Simulation summary

formula; space group; method; average volume per atom [Å^3/atom]
Mg4TeS3; Cm; PET-OMAD-S (machine-learned potential); 24.9